Calculated properties

| crystal | theory | shortest distance across [Å] | interface dipole [eV] |
|---|---|---|---|
| C2/m tantalum diantimonide (001)/Fm-3m rubidium telluride (111) stack | r2SCAN+rVV10 | 3.07 | 2.36 |